First-principles data

| crystal | symmetry | functional | result |
|---|---|---|---|
| Zr2AgGa | Fm-3m, cubic | r2SCAN | Ga 4p orbital occupancy per atom 2.6; mean energy of the filled gallium 4p states measured from the Fermi level -2.28 eV |
| Y7Rh2Te2 | Imm2, orthorhombic | r2SCAN | Te 5p orbital occupancy per atom 4.5; mean energy of the filled tellurium 5p states measured from the Fermi level -4.03 eV |
| Ce(AsO4)Cl | C2/m, monoclinic | r2SCAN | As 4p orbital occupancy per atom 1.1; occupied As 4p band center relative to the valence band maximum -4.90 eV; O 2p orbital occupancy per atom 4.8; occupied O 2p band center relative to the valence band maximum -2.54 eV; Cl 3p orbital occupancy per atom 5.3; occupied Cl 3p band center relative to the valence band maximum -0.99 eV |
| C12H16BrNO3 | P-1, triclinic | r2SCAN+rVV10 | C 2p orbital occupancy per atom 2.8; occupied C 2p band center relative to the valence band maximum -4.59 eV; H 1s orbital occupancy per atom 0.7; occupied H 1s band center relative to the valence band maximum -4.87 eV; O 2p orbital occupancy per atom 4.5; occupied O 2p band center relative to the valence band maximum -3.47 eV |
| SrHo2S4 | Pnma, orthorhombic | r2SCAN | Ho 5d orbital occupancy per atom 1.8; S 3p orbital occupancy per atom 4.9; occupied S 3p band center relative to the valence band maximum -1.84 eV |
| UO2Br2 (uranyl dibromide) | Pnma, orthorhombic | r2SCAN | Br 4p orbital occupancy per atom 5.2; occupied Br 4p band center relative to the valence band maximum -1.21 eV |
| KSr2Cd2Sb3 | Pnma, orthorhombic | r2SCAN+rVV10 | K 3p orbital occupancy per atom 6.0; occupied K 3p band center relative to the valence band maximum -14.91 eV; Cd 4d orbital occupancy per atom 10; occupied Cd 4d band center relative to the valence band maximum -9.10 eV; Sb 5s orbital occupancy per atom 1.8; occupied Sb 5s band center relative to the valence band maximum -8.91 eV |
| Ba2Au6InGe | C2/m | r2SCAN | Ba 5p orbital occupancy per atom 6.0; mean energy of the filled barium 5p states measured from the Fermi level -14.07 eV; Au 5d orbital occupancy per atom 9.7; mean energy of the filled gold 5d states measured from the Fermi level -4.60 eV; In 5s orbital occupancy per atom 1.4; mean energy of the filled indium 5s states measured from the Fermi level -6.21 eV |
| LiBa4CuO4(CO3)2 | I-42m, tetragonal | r2SCAN | O 2p orbital occupancy per atom 5.0; occupied O 2p band center relative to the valence band maximum -2.90 eV |
| TlCdCl2F | P2_1/m, monoclinic | r2SCAN+rVV10 | Cl 3p orbital occupancy per atom 5.6; occupied Cl 3p band center relative to the valence band maximum -1.85 eV; F 2p orbital occupancy per atom 5.7; occupied F 2p band center relative to the valence band maximum -2.69 eV |
| ScHf2Ti3 | P-62m, hexagonal | r2SCAN | Sc 3d orbital occupancy per atom 1.9; mean energy of the filled scandium 3d states measured from the Fermi level -1.40 eV; Hf 5d orbital occupancy per atom 3.2; mean energy of the filled hafnium 5d states measured from the Fermi level -1.55 eV; Ti 3d orbital occupancy per atom 2.9; mean energy of the filled titanium 3d states measured from the Fermi level -1.18 eV |
| KBi3O4Cl2 | Amm2, orthorhombic | r2SCAN | O 2p orbital occupancy per atom 5.0; occupied O 2p band center relative to the valence band maximum -2.06 eV; Cl 3p orbital occupancy per atom 5.7; occupied Cl 3p band center relative to the valence band maximum -1.41 eV |
| Hf3Ni2IrGa3 | P-62m, hexagonal | r2SCAN | Ga 4s orbital occupancy per atom 1.1; mean energy of the filled gallium 4s states measured from the Fermi level -7.22 eV; Ga 4p orbital occupancy per atom 2.5; mean energy of the filled gallium 4p states measured from the Fermi level -3.19 eV |
| In(NH3)3Cl3 | P-1 | r2SCAN+rVV10 | H 1s orbital occupancy per atom 0.4; occupied H 1s band center relative to the valence band maximum -6.03 eV; Cl 3p orbital occupancy per atom 5.6; occupied Cl 3p band center relative to the valence band maximum -0.85 eV |
| Ra2VBr6 | P21/c | r2SCAN+U+rVV10 | V 3d orbital occupancy per atom 3.7; occupied V 3d band center relative to the valence band maximum -0.74 eV; Br 4p orbital occupancy per atom 5.7; occupied Br 4p band center relative to the valence band maximum -2.73 eV |
| Am2Ti2O7 | Cmc2_1, orthorhombic | r2SCAN | Am 6d orbital occupancy per atom 1.1; occupied Am 6d band center relative to the valence band maximum -4.97 eV; Am 5f orbital occupancy per atom 6.2; occupied Am 5f band center relative to the valence band maximum -0.94 eV; Ti 3d orbital occupancy per atom 2.0; occupied Ti 3d band center relative to the valence band maximum -5.06 eV |